- Al5Pt4Ir in P4/mmm, tetragonal, lattice parameters set to IrCo4Al5 values: HSEsol calculated band gap 0.0 eV
- Ni5TiAs in P4/mmm, tetragonal: DFT (LDA) D(E) averaged from about 0.2 eV below to about 0.2 eV above EF 0.467 states/eV per atom
- Ru2CdP in Cmcm, orthorhombic: OFR2 calculated band gap 0.0 eV
- Ge5S2Se2Te in C2/m, monoclinic: PET-OMat-S (machine-learned potential) lowest zone-center optical phonon frequency (negative if imaginary) -137.2 cm^-1